Calculations on Ga$_2$Al$_5$P$_4$As$_3$ in R3m, no. 160 (+0.5% biaxial strain in the (10-10) plane) with r2SCAN (remark: doubtful) yield a CBM effective mass of 0.35 mₑ.

With LMBJ, we obtain for Pb2Sn4Zn2SeS7 in P1 a calculated E$_g$ of 1.6 eV.